r2SCAN meta-GGA predicts that La2HfO4 (space group I4/mmm) has an atomic volume of 16.7 A^3/atom.
r2SCAN meta-GGA predicts that a (410)-oriented surface of barium magnesium zinc phosphide BaMgZnP2 (space group Pnma, No. 62) has a specific surface energy of 0.72 J/m^2.